First-principles data

| formula | symmetry | case | method | remark | result |
|---|---|---|---|---|---|
| NiAs-type NiPo (10-10) | - | thickness t = 14.4 Å | v2-sregTM | - | density of electronic states g(E) within roughly 0.2 eV on either side of the Fermi level 0.671 states/eV per atom |
| benitoite-type BaSi4O9 | - | - | vdW-DF-cx | - | theoretical width of the largest electronic gap close to EF 4.534 eV; theoretical energy of the lowest unoccupied state relative to the highest occupied state 4.534 eV |
| SrO3 | Aea2 | (100) surface, 8.8 Å film | HSE12 | - | theoretical minimum direct band gap 5.046 eV |
| Ru9Ir5 | P3m1 | - | DFT-HSE06 | - | E_f 0.00 eV/atom |
| sodium strontium tin chloride (Na2SrSnCl6) | R3, #146 | Ca(Na) (site 1 of 2), substituted fraction x = 1/8 | DFT-r2SCAN | - | ΔE_sub -0.03 eV |
| vanadium iron aluminum silicide (VFe4AlSi2) | R-3m, #166 | - | PET-OMat-S (machine-learned potential) | - | minimum optical phonon frequency ω_min at the Γ point (imaginary modes negative) 196.2 cm^-1 |
| GaAlNAs (100) | Pmn2_1, #31 | thickness t = 6.9 Å | DFT-r2SCAN | - | ⟨dNN⟩ 2.008 Å; z_max − z_min of the slab's atomic positions 6.412 Å; minimum distance between any two atoms 1.805 Å |
| Au6Cu intermetallic | P4/mmm, #123 | - | DFT-r2SCAN | - | density of electronic states g(E) within roughly 0.4 eV on either side of the Fermi level 0.254 states/eV per atom |
| barium zinc silicide (BaZn2Si2) | I4/mmm, #139 | (100) face, thickness t = 8.9 Å | DFT-HSE06 | doubtful: it includes the strain energy of another functional's geometry | surface energy per unit area 0.81 J/m2 |
| Rh2AsSb | P2_1/c, #14 | - | PET-OMat-S (machine-learned potential) | - | E_f -0.45 eV/atom |
| Al4NAs3 | C2 | neutral Al interstitial, 48-atom cell | DFT-r2SCAN | - | density of electronic states g(E) within roughly 0.4 eV on either side of the Fermi level 0.072 states/eV per atom |
| HfBC | P-6m2, #187 | - | mBEEF | - | theoretical VBM–CBM gap 0.00 eV |
| B19 WIr (001) | - | thickness t = 19.2 Å | r²SCAN+rVV10 | - | electron work function 5.20 eV |
| vanadium tantalum carbide (VTaC2) | C2/m, #12 | (100) face, thickness t = 12.9 Å | PET-MAD-S 1.6 (machine-learned potential) | - | surface energy per unit area 1.54 J/m2 |
| cesium bismuth chloride (Cs2BiCl5) | I4mm, #107 | neutral Cl(i), 32-atom supercell, referenced to the pure elements | DFT-PBEsol | - | formation enthalpy -0.08 eV |
| zinc vanadium oxide (ZnVO3) | Pnma, #62 | (100) face, thickness t = 7.7 Å | DFT-HSE06 | doubtful | CBM depth below vacuum 5.16 eV |